First-principles data

When SnGeCSi9 (Cm) is calculated with r²SCAN+rVV10 (remark: doubtful: it includes the strain energy of another functional's geometry), the ΔH_mix relative to SnGe2Si9 (Cm) and SnC2Si9 (Cm) is -9.127 meV atom⁻¹.